{"formula": "TiN(111) with a monolayer of O occupying the next N sites and an H:O ratio of 1:3 in that layer, versus amorphous SiO2 with 4.1 OH per nm²", "case": "initial uptake of MoCl5 after the inhibitor bis(dimethylamino)dimethylsilane (100 Pa; a full layer wherever it stays), p_precursor = 10 Pa", "xc": "transition-state theory on rev-vdW-DF2//r²SCAN+rVV10 (no better than guessing on published processes)", "remark": "this method missed its lab check on sticking probabilities; first steps on ideal surfaces, not a film's selectivity; one patch of a glass that a learned potential made; the slab has a lower form; this approach missed its lab check on selectivity; uptake on oxidised TiN is rough", "log10 of the uptake rate on oxidised TiN over that on SiO2 at 250 °C": 9.2}